{"compound": "amorphous InGaO_x (In/Ga = 1/2)", "system": "nearest metal to an H on metal at an O vacancy holding one H (charge +1)", "method": "LAK ΔSCF on r²SCAN geometries", "remark": "not checked against measurements; a learned potential made the glass; without the cell's charged background, about 0.2 eV higher per unit of positive charge; some sites aren't minima in HSE06; some sites include a lasting rearrangement of the glass", "ΔEB(Ga 2p) relative to the Ga average in the defect-free film (mean of 21 sites where the atom is Ga) [eV]": 0.13, "lowest Ga 2p chemical shift from the mean gallium binding energy in the defect-free film (21 sites where the atom is gallium) [eV]": -0.44, "maximum ΔEB(Ga 2p) over 21 Ga-occupied sites, referenced to the mean for Ga in the defect-free film [eV]": 0.46, "Ga 2p XPS binding energy shift from the gallium average of the defect-free film, mean of the 13 sites coordinated to 3 O and 1 H [eV]": 0.10, "Ga 2p XPS binding energy shift from the gallium average of the defect-free film, mean of the 8 sites coordinated to 4 O and 1 H [eV]": 0.17}
{"compound": "amorphous GaZnO_x (Ga/Zn = 5/1)", "system": "Ga atom (neighbours O at 1.83, 1.83, 1.84 and 1.85 Å; nearest metal Ga at 3.03 Å; 2.19 Å from the defect) at an O vacancy (charge +2; the missing O was bonded to 3 Ga; nearest metals Ga at 2.0 Å, Ga at 2.2 Å, Ga at 2.2 Å, Ga at 3.1 Å and Ga at 3.6 Å)", "method": "LAK ΔSCF on r²SCAN geometries", "remark": "not checked against measurements; a learned potential made the glass; without the cell's charged background, about 0.2 eV higher per unit of positive charge", "XPS chemical shift ΔEb of the Ga 2p level relative to its mean in the defect-free film [eV]": 0.54}
{"compound": "amorphous Ga2O3 (a-Ga2O3)", "system": "Ga atom (with a share of the trapped electrons; neighbours O at 1.91, 1.91 and 1.92 Å; nearest metal Ga at 2.53 Å; 1.49 Å from the defect) at an O vacancy with one H 3.0 Å away (charge -1; as H on metal; the missing O was bonded to 3 Ga; the metals nearest to the vacant site are Ga at 1.5 Å, Ga at 1.8 Å, Ga at 2.3 Å, Ga at 3.2 Å and Ga at 3.5 Å)", "method": "HSE06 ΔSCF on r²SCAN geometries", "remark": "not checked against measurements; a learned potential made the glass; metals trap two of the electrons; without the cell's charged background, about 0.2 eV higher per unit of positive charge", "XPS chemical shift ΔEb of the Ga 2p level relative to its mean in the defect-free film [eV]": -0.34}
{"compound": "amorphous GaZnO_x (Ga/Zn = 2/1)", "system": "Ga atom (with a share of the trapped electrons; neighbours O at 1.87, 1.89 and 1.97 Å; nearest metal Ga at 2.43 Å; 3.09 Å from the defect) at interstitial H (charge -1; as a hydroxyl; nearest metals Ga at 2.5 Å, Ga at 2.5 Å, Ga at 2.6 Å, Ga at 3.0 Å and Ga at 3.1 Å)", "method": "HSE06 ΔSCF on r²SCAN geometries", "remark": "not checked against measurements; a learned potential made the glass; metals trap two of the electrons; includes a lasting rearrangement of the glass; without the cell's charged background, about 0.2 eV higher per unit of positive charge", "XPS chemical shift ΔEb of the Ga 2p level relative to its mean in the defect-free film [eV]": -0.39}